MoO3-II in P21/m
functional: r2SCAN+D4
net spin moment: 0.0 μB per atom

6H-SiC in P6_3mc, (11-20) surface plane
functional: DFT-r2SCAN
ionisation energy: 5.6 eV
observed: SiC (cubic, F-43m): ionisation energy 7 eV (photoemission threshold)

tetragonal GeSi7C8 in P-4m2, temperature: 300, carriers: electrons, doping: 19
functional: AMSET in r2SCAN
AMSET-predicted Seebeck coefficient α at room temperature for 10¹⁹ cm⁻³ electron doping: -247 μV/K
AMSET power factor at room temperature and optimal electron doping: 27.8 μW/(cm K²)

tetragonal Ti2GeO6 in P4_2/mnm
functional: r2SCAN+U
net spin moment: 0.0 μB per atom

KAsP2O7 in P-1
functional: DFT-r2SCAN
net spin moment: 0.0 μB per atom

orthorhombic Cs2NiO4 in Pnma, (1 0 1) surface plane, treated as non-magnetic
functional: r2SCAN+U
remark: may be polar
specific surface energy: 0.2 J/m^2

KPrS2 in R-3m
functional: the free ion's multiplets
free-ion μ_eff of the f ion at room temperature: 3.6 μ_B

monoclinic YBiSb2O8 in P2/c
functional: DFT-r2SCAN
bulk elastic modulus: 69 GPa

SrHfV2WO11 in Cc
functional: DD-RSH-CAM with spin-orbit coupling
computed excess of the smallest direct bandgap over the fundamental bandgap at the DD-RSH-CAM level: 0.00 eV

trigonal Ca2In4As3P in P3m1
functional: G₀W₀@r2SCAN (with r2SCAN's spin-orbit coupling added)
computed direct QP gap (G₀W₀+SOC): 0.87 eV
computed minimum direct gap minus fundamental gap from G0W0 with spin-orbit coupling: 0.00 eV

tetragonal Sc5Zr2TiN8 in I4/mmm
functional: DFT-r2SCAN
shear modulus G: 181 GPa
Young's modulus: 433 GPa

tetragonal NdNi2Si2 in I4/mmm
functional: DFT-PBEsol
theoretical density: 6.90 g/cm³
energy relative to competing phases: -52 meV/atom
D(EF): 0.66 per eV per atom

Mg5Sc2O8 in I4/mmm, temperature: 300
functional: Boltzmann equation in r2SCAN
κl,avg at room temperature (r²SCAN): 10.6 W m-1 K-1
worst-direction phonon thermal conductivity kph at room temperature (Boltzmann transport, r2SCAN): 10.07 W m-1 K-1
lattice thermal conductivity anisotropy ratio κ_max/κ_min at room temperature (BTE, r2SCAN): 1.08
mean ratio of phonon line width to phonon frequency at room temperature (DFT-BTE, r2SCAN): 1.66 %
proportion of κL due to wave-like phonon tunnelling at room temperature (Boltzmann equation, r2SCAN): 6.93 %

orthorhombic MgI2 in Ibam
functional: DFT-HSE06
computed smallest direct band-gap energy Eg,dir: 5.19 eV
theoretical density: 2.89 g/cm³
observed: MgI2 (hexagonal, P-3m1): density 4.43 g/cm³

rhombohedral NaLiAg6Ni2Pd2O12 in R3
functional: r2SCAN+U
energy relative to competing phases: 32 meV/atom

tetragonal YCoC in P4_2/mmc
functional: DFT-r2SCAN
theoretical density: 5.80 g/cm³
energy relative to competing phases: -42 meV/atom
cohesive energy per atom: 5.86 eV per atom
D(EF): 0.33 per eV per atom